First-principles data

| Compound | Space group | Case | Functional | Remark | Result |
|---|---|---|---|---|---|
| monoclinic ordered HgS₀.₆Se₀.₄ | Cm | - | PET-OMat-S (machine-learned potential) | - | volume per atom 28 Å3/atom |
| trigonal ordered MoS₁.₂₅Se₀.₇₅ | P3m1 | -1% biaxial strain in the (0001) plane | PBE+D3(BJ) | doubtful | mean high-frequency relative permittivity 13.49; directionally averaged long-wavelength refractive index 3.673 |
| CdI2-type PtSe₂ | - | - | PET-OMAD-S (machine-learned potential) | doubtful: it includes the strain energy of another functional's geometry | heat of formation -0.4 eV atom⁻¹ |
| InB4Sb5 | Cm | - | MS2 | - | average DOS within approximately ±0.2 eV of the Fermi level 0.082 states/eV per atom |